Simulation summary

Task: estimate the MS1 result for a Se substitutional on Fe (SeFe) (site 1 of 2) in hexagonal BaFeO<sub>3</sub> (1-in-6 replacement).
Answer: electronic DOS in a window of about ±0.4 eV centered on the Fermi energy 0.145 states/eV per atom, spin polarisation of the electronic states near the Fermi level -11.46 %, net μ<sub>spin</sub> per cell 19.94 Bohr magnetons and max. atomic spin moment m<sub>s</sub> 3.890 Bohr magnetons